Computed values

CuSiF6 (P-1, #2) by r²SCAN => enthalpy of formation -2.79 eV/atom
SnMo3Se2Te6 (P3m1) by r2SCAN+rVV10 => electronic DOS in a window of about ±0.4 eV centered on the Fermi energy 0.237 states/eV per atom
Sc2C (P-3m1, #164), -2.25% biaxial strain parallel to (0001) by rVV10 => cell volume per atom 17.3 A^3/atom
SnGe4C7 (P3m1, #156) by HSE06 => calculated electronic band gap 0.00 eV